Calculated properties

At the r²SCAN+rVV10 level, a Br atom (bonded to Si of the surface) of reacted HBr (split into Br (on Si) and H (on C)) on clean 4H-SiC (11-20) (coverage = 0.93/nm2) (remark: other products may be lower) shows a Br–Si(surf) bond length of 2.26 Å and a Δz above the uppermost heavy atom of the adsorbate-free surface of 2.0 Å.